When a (001) thin film of Au2Cu (about 11 Å thick, with Zn for the outermost Au) is calculated with HISS, the electronic density of states near the Fermi level (within about 0.2 eV) is 0.238 states/eV per atom.
We ran r2SCAN+SOC on a (100)-oriented MoTa3 surface (space group #139) (11.5 Å film) and found that its E_surf is 2.7 J/m².